{"compound": "wurtzite gallium nitride", "system": "Mn incorporated on the Ga sublattice complexed with B incorporated on the Ga sublattice, charge -1, C1 symmetry, atom: the defect's B, with 4 N as neighbours", "method": "r2SCAN", "highest single-atom vibrational wavenumber with all other atoms frozen [cm^-1]": 694, "Einstein wavenumber along the intermediate principal axis (all other atoms fixed) [cm^-1]": 600, "ν̃_E (softest axis, all other atoms fixed) [cm^-1]": 582}
{"compound": "cubic diamond (carbon)", "system": "O substitutional complexed with a N substitutional, charge -1, Cs symmetry, atom: the defect's N, with 3 C as neighbours", "method": "PBEsol at r²SCAN's lattice", "highest single-atom vibrational wavenumber with all other atoms frozen [cm^-1]": 1017}
{"compound": "zinc-blende gallium phosphide", "system": "H at an interstitial site complexed with a missing P atom, charge +2, C3v symmetry, atom: the defect's H, with 1 Ga as neighbours", "method": "r2SCAN", "highest single-atom vibrational wavenumber with all other atoms frozen [cm^-1]": 1542, "Einstein wavenumber along the intermediate principal axis (all other atoms fixed) [cm^-1]": 532, "ν̃_E (softest axis, all other atoms fixed) [cm^-1]": 529}
{"compound": "ordered Hf₀.₅Zr₀.₅O₂", "space_group": "Pc", "system": "O interstitial complexed with an O interstitial, polar orthorhombic phase, Hf and Zr in alternate (001) planes, charge +2, at a 3-fold site of O, C1 symmetry, atom: the O with the 3rd shortest nearest-neighbour distance of the defect's 3, with 1 O, 2 Hf and 1 Zr as neighbours", "method": "r2SCAN", "remark": "the structure may be metastable in r2SCAN", "highest single-atom vibrational wavenumber with all other atoms frozen [cm^-1]": 694, "Einstein wavenumber along the intermediate principal axis (all other atoms fixed) [cm^-1]": 578, "ν̃_E (softest axis, all other atoms fixed) [cm^-1]": 358}
{"compound": "4H-silicon carbide", "space_group": "P6₃mc", "system": "Ti incorporated on the Si sublattice complexed with F incorporated on the C sublattice, 4H polytype, charge 0, C1 but nearly Cs symmetry, atom: the defect's F, with 1 Si and 1 Ti as neighbours", "method": "r2SCAN", "highest single-atom vibrational wavenumber with all other atoms frozen [cm^-1]": 737, "Einstein wavenumber along the intermediate principal axis (all other atoms fixed) [cm^-1]": 225, "ν̃_E (softest axis, all other atoms fixed) [cm^-1]": 169}
{"compound": "diamond cubic Si", "space_group": "Fd-3m", "system": "interstitial Al, charge +2, Td symmetry, atom: the defect's Al, with 10 Si as neighbours", "method": "r2SCAN", "highest single-atom vibrational wavenumber with all other atoms frozen [cm^-1]": 276, "Einstein wavenumber along the intermediate principal axis (all other atoms fixed) [cm^-1]": 275, "ν̃_E (softest axis, all other atoms fixed) [cm^-1]": 275, "Einstein frequency along the stiffest axis (all other atoms fixed, 64-site supercell, single k-point) [cm^-1]": 278}
{"compound": "bixbyite In2O3", "space_group": "Ia-3", "system": "C on O's site next to Ti on In's site, charge +2, C1 symmetry, atom: the defect's C, with 1 O, 1 Ti and 2 In as neighbours", "method": "r2SCAN", "highest single-atom vibrational wavenumber with all other atoms frozen [cm^-1]": 812, "Einstein wavenumber along the intermediate principal axis (all other atoms fixed) [cm^-1]": 611, "ν̃_E (softest axis, all other atoms fixed) [cm^-1]": 313}
{"compound": "HfO2", "space_group": "Pca21", "system": "C on O's site next to Si on Hf's site, charge +2, at a 4-fold site of O, C1 symmetry, atom: the defect's Si, with 3 O and 1 C as neighbours", "method": "r2SCAN", "remark": "the structure may be metastable in r2SCAN", "highest single-atom vibrational wavenumber with all other atoms frozen [cm^-1]": 659, "Einstein wavenumber along the intermediate principal axis (all other atoms fixed) [cm^-1]": 572, "ν̃_E (softest axis, all other atoms fixed) [cm^-1]": 516}
{"compound": "diamond-cubic germanium", "space_group": "Fd3̄m", "system": "O at an interstitial site complexed with a S substitutional, at the measured lattice, charge +1, Cs symmetry, atom: the defect's S, with 4 Ge and 1 O as neighbours", "method": "r2SCAN", "remark": "the cell may be too small", "highest single-atom vibrational wavenumber with all other atoms frozen [cm^-1]": 294, "Einstein wavenumber along the intermediate principal axis (all other atoms fixed) [cm^-1]": 190, "ν̃_E (softest axis, all other atoms fixed) [cm^-1]": 165}
{"compound": "zinc-blende boron nitride", "system": "H at an interstitial site complexed with C incorporated on the B sublattice, charge -2, C1 but nearly Cs symmetry, atom: the defect's H, with 1 C as neighbours", "method": "r2SCAN", "highest single-atom vibrational wavenumber with all other atoms frozen [cm^-1]": 3405, "Einstein wavenumber along the intermediate principal axis (all other atoms fixed) [cm^-1]": 1574, "ν̃_E (softest axis, all other atoms fixed) [cm^-1]": 1370}
{"compound": "cubic yttrium oxide", "space_group": "Ia3̄", "system": "N incorporated on the O sublattice, charge +2, C1 symmetry, atom: the defect's N, with 1 O and 3 Y as neighbours", "method": "r2SCAN", "highest single-atom vibrational wavenumber with all other atoms frozen [cm^-1]": 771, "Einstein wavenumber along the intermediate principal axis (all other atoms fixed) [cm^-1]": 415, "ν̃_E (softest axis, all other atoms fixed) [cm^-1]": 239}
{"compound": "zinc-blende indium phosphide", "space_group": "F4̄3m", "system": "S incorporated on the P sublattice complexed with a P-on-In antisite, charge +1, C3v symmetry, atom: the defect's S, with 3 In as neighbours", "method": "r2SCAN", "remark": "further local modes may be missing", "highest single-atom vibrational wavenumber with all other atoms frozen [cm^-1]": 284, "Einstein wavenumber along the intermediate principal axis (all other atoms fixed) [cm^-1]": 284, "ν̃_E (softest axis, all other atoms fixed) [cm^-1]": 157}
{"compound": "wurtzite aluminum nitride", "space_group": "P6₃mc", "system": "O incorporated on the N sublattice complexed with Hf incorporated on the Al sublattice, charge -1, Cs symmetry, atom: the defect's O, with 3 Al and 1 Hf as neighbours", "method": "PBEsol at r²SCAN's lattice", "highest single-atom vibrational wavenumber with all other atoms frozen [cm^-1]": 683}